Crystal & Symmetry & Case & Theory & Strain-induced change in total energy [meV per atom] & Mean in-plane stress σ_∥ (positive = tensile) [GPa] \\
\hline
NbWAl₁₀ & #149 & biaxially strained by -1.5% in the (0001) plane & MACE-MPA-0 (machine-learned potential) & 6.366 & -4.586 \\